Calculated properties

Calculations on Tl<sub>2</sub>CuNiCl<sub>6</sub> (I4/mmm) with r2SCAN+U yield an average volume per atom of 23.3 Å³ per atom. Calculations on Rb2NaIrBr6 (Fm-3m) (no spin) with DFT (r2SCAN) yield an average volume per atom of 31.0 Å³ per atom.